compound	symmetry	system	experiment	method	remark	surface energy γ [J/m^2]
(001)-oriented cotunnite-type CaF₂ surface	-	thickness t = 3.5 Å	CaF2 (Fm-3m): surface energy = 0.45 J/m² (experimental)	PBE	doubtful: it includes the strain energy of another functional's geometry	0.25
GeSiO4	Pc	(010) surface, 5.1 Å film	-	SevenNet-l3i5 (machine-learned potential)	-	0.61
(001)-oriented Si₄TiV surface	P2/c	thickness t = 6.1 Å	-	r²SCAN+rVV10	doubtful: it includes the strain energy of another functional's geometry	2.58
(112̄0)-oriented MoP surface	P6̄m2	thickness t = 11.2 Å	-	PBEsol	-	2.71
(110)-oriented ClINaRb surface	P4mm	thickness t = 12.9 Å	-	PBEsol	doubtful: it includes the strain energy of another functional's geometry	0.12
SrCa2MgPb2	Pmn21	(100) surface, 7.6 Å film	-	PBE	-	0.54
(010)-oriented CGeSi₄ surface	Imm2	thickness t = 3.6 Å	-	PBEsol	-	0.99
(100)-oriented NTiZr surface	Pmn2₁	thickness t = 4.8 Å	-	PBE	-	2.20
(100)-oriented BiGaIrNi surface	Pmn2₁	thickness t = 7.8 Å	-	r2SCAN	-	0.96
(112̄0)-oriented CSiSn surface	P3m1	thickness t = 3.6 Å	-	SevenNet-0 (machine-learned potential)	-	1.04
(110)-oriented NTi surface	-	thickness t = 9.0 Å	-	LDA	doubtful: it includes the strain energy of another functional's geometry	3.13
(112̄0)-oriented Ti surface	P6/mmm	thickness t = 11.3 Å	Ti (phase not stated): mean surface energy = 1.7 J/m² (high temperature, printed temperature unit doubtful)	PBE	doubtful: it includes the strain energy of another functional's geometry	2.07
damiaoite (In₂Pt)	-	(111) facet, thickness t = 7.5 Å	-	SevenNet-l3i5 (machine-learned potential)	-	0.61
wurtzite ZnS	P63mc	(11-20) surface, 3.8 Å film	-	PBE+D3	doubtful: it includes the strain energy of another functional's geometry	0.65
(100)-oriented AgCoSn₂ surface	Pmn2₁	thickness t = 5.8 Å	-	r2SCAN	doubtful: it includes the strain energy of another functional's geometry	0.86
(0001)-oriented hcp Rh surface	-	thickness t = 8.8 Å	-	MEAM (force field)	-	2.53